DFT results

crystal	space group	experiment	functional	shear elastic modulus [GPa]	Young's modulus [GPa]	Poisson's ratio	density ρ [g/cm³]	inverse volume compressibility [GPa]	A_U
Nd₄S₃Br₆	C2/c, #15	density 5.35 g/cm³ (single crystal, measured density)	r2SCAN+rVV10	18.3	49.0	0.34	5.32	51.2	1.7
NiNbHfP	P2₁/m, #11	-	r²SCAN	108	274	0.27	9.83	197	0.26
Y5Ir2Zn	I4/mcm	-	r²SCAN	23.5	63.0	0.34	7.52	64.2	0.42
Gd7Ti8O26	P1	-	r2SCAN+U	67.5	172	0.27	5.90	123	0.29
ZnS₂O₆F₂	P3̄, #147	-	r2SCAN+rVV10	18.7	44.7	0.20	3.10	23.7	1.0
MgSi	Pnma	-	r²SCAN	35.2	89.7	0.27	2.31	65.7	0.30
RhInLa₂O₆	P2₁/c, #14	-	r²SCAN	60.1	162	0.35	7.41	174	0.41
YFeTeO6	P-31c	-	r2SCAN+U	74.4	193	0.29	5.46	151	0.53
Sc2RuAg	Fm-3m	-	r²SCAN	40.8	110	0.35	6.96	122	0.08
CsCl-type ThSe	-	bulk modulus 149 GPa (8-coordinate, high-pressure phase); ThSe (NaCl type, Fm-3m): density 10.2 g/cm³ (X-ray density, X-ray diffraction)	r²SCAN	53.9	137	0.27	10.5	100	0.60
Mn2CrTe6	P-31m	-	r2SCAN+rVV10	13.9	36.8	0.33	6.48	33.5	2.5
In₅ScCa₄	P4/mmm, #123	-	r²SCAN	23.9	60.4	0.26	4.80	42.6	3.1